DFT results

ωB97X-D3(BJ) run on gaseous Zr(O)H⁺, singlet, cation of: hydridooxozirconium finished: zero-point energy = 0.217 eV
HSE06-D3//r²SCAN+rVV10 run on CH2F2 on hydroxylated monoclinic HfO2(-111) with 2.3 terminal and 2.3 bridging OH per nm², molecularly adsorbed at 0.76 per nm² (remark: not checked against measurements) finished: ΔE_ads (negative means binding) = -0.65 eV
harmonic transition-state theory on optB88-vdW//rev-vdW-DF2 run on surface reaction CH2C(O)CHC(C)O_ads → CH2C(CH)O_ads + CCO_ads over Ru(10-11) (remark: the same calculation in rev-vdW-DF2 missed its lab check on barriers) finished: log10 of the forward rate coefficient in s⁻¹ at 200 °C = 3.5, log10 of the forward rate coefficient in s⁻¹ at 300 °C = 5.4, log10 of the forward rate coefficient in s⁻¹ at 400 °C = 6.8, log10 kb (s⁻¹ per site, unit coverages) at 300 °C = 3.0
DFT (r2SCAN) run on H2 as a molecular interstitial in an amorphous oxide with cation composition Ga:Zn = 2:1 (remark: a learned potential made the glass; not checked against measurements) finished: std. dev. among sites neighboring voids of the lowest single-hop Ea for H2 migration (charge 0) = 0.45 eV, SD across sites bordering voids of the minimum one-step dissociation barrier of H2 to M–H and OH (charge state 0) = 0.20 eV